compound & symmetry & method & remark & result \\
\hline
Hf6NiAlSb & P-6 & DFT-r2SCAN & - & energy above competing phases 3 meV/atom; states at Fermi level 0.60 per eV per atom \\
trigonal HfGa$_{5}$AcLa$_{4}$SrO$_{18}$ & P3, No. 143 & DFT-r2SCAN & - & energy above competing phases 17 meV/atom \\
rhombohedral Ni$_{3}$W$_{2}$P & R-3m, No. 166 & DFT-r2SCAN & with spin-orbit coupling & energy above competing phases 62 meV/atom \\
monoclinic In$_{3}$CdGeN$_{5}$ & P2$_{1}$, No. 4 & DFT-r2SCAN & - & energy above competing phases 19 meV/atom; cohesive energy 3.69 eV/atom \\